## gas-phase DEA channel ZrF₂(OH)₂ + e⁻ → ZrF₂(OH) + OH⁻
PBE0-D3(BJ)//ωB97X-D3(BJ) results
remark: not checked against measurements
minimum energy thermochemically required for the reaction at 0 K: 3.76 eV

## gas-phase dissociative ionization e⁻ + GeMeF3 → GeF3⁺ + CH3 + 2 e⁻
PBE0-D3(BJ)//ωB97X-D3(BJ) results
remark: not checked against measurements
minimum energy thermochemically required for the reaction at 0 K: 13.73 eV